According to hybrid DFT (HSE06), an O atom (bonded to 2 Hf at 2.06 to 2.36 Å and 2 Zr at 2.14 to 2.28 Å; 2.4 Å from the defect's centre; 5.4 Å into the orthorhombic Hf0.5Zr0.5O2 from the interface) at an O vacancy (charge +1; spin moment 1 μB; 4.5 Å into the orthorhombic Hf0.5Zr0.5O2 from the interface) in a stack of o-Hf<sub>0.5</sub>Zr<sub>0.5</sub>O<sub>2</sub>(100)/a-SiO<sub>2</sub> heterostructure (remark: one small model of the interface; the alloy is an ordered stand-in) has an intrinsic-atomic-orbital (IAO) charge of O (ground state) of -0.79 e.